DFT results

Formula, Symmetry, Theory, Result
hexagonal Li8GeO6, "P63cm, #185", rigid-ion Morse (force field), second-order elastic constant C44 43.51 GPa; polycrystalline Poisson's ratio ν (Hill average) 0.330; polycrystalline longitudinal sound velocity 7.856 km s⁻¹; polycrystalline transverse sound velocity 3.962 km s⁻¹; Debye temperature from elastic constants 622.6 K
rhombohedral Ba2Zr2Ti3O12, "R-3, #148", SevenNet-l3i5+D3(BJ) (machine-learned potential), second-order elastic constant C44 56.03 GPa; polycrystalline Poisson's ratio ν (Hill average) 0.285; polycrystalline longitudinal sound velocity 6.034 km s⁻¹; polycrystalline transverse sound velocity 3.306 km s⁻¹; Debye temperature from elastic constants 468.7 K
tetragonal VGeSi, "I4mm, #107", SevenNet-0 (machine-learned potential), second-order elastic constant C44 67.77 GPa
hexagonal CoNi4Pd5, "P-6m2, #187", PET-OMat-S (machine-learned potential), second-order elastic constant C44 47.13 GPa; polycrystalline Poisson's ratio ν (Hill average) 0.353; polycrystalline longitudinal sound velocity 4.974 km s⁻¹; polycrystalline transverse sound velocity 2.374 km s⁻¹; Debye temperature from elastic constants 335.3 K